{"compound": "disordered RuO2/Ru(0001) with 3.8 OH nm⁻², a stand-in for ruthenium's native oxide", "system": "reaction O-H* + Mo(NtBu)2(NMe2)2 → O-Mo(NtBu)2(NMe2)* + HNMe2 (Mo(NtBu)2(NMe2)2 = bis(tert-butylimido)bis(dimethylamido)molybdenum), 1.57 nm² surface unit cell", "method": "rev-vdW-DF2//r2SCAN+rVV10", "remark": "r2SCAN+rVV10 missed its lab check on barriers; a lower path may exist; its electronic state is in doubt; one patch of a glass that a learned potential made", "ΔETS (vs. separated reactants) [eV]": -2.01}
{"compound": "bare cobalt(0001)", "system": "reaction CoCp(CO)2 → Co(C5H5)(CO)* + CO* (CoCp(CO)2 = dicarbonyl(cyclopentadienyl)cobalt) at a full inhibitor layer of (dimethylamino)trimethylsilane (bound by SiMe3(NMe2) → SiC5H14N* + ½ H2; 2.0 per nm²), 1.47 nm² surface unit cell", "method": "rev-vdW-DF2//r2SCAN+rVV10", "remark": "not checked against measurements", "energy of the adsorbed products relative to the separated reactants [eV]": -1.62}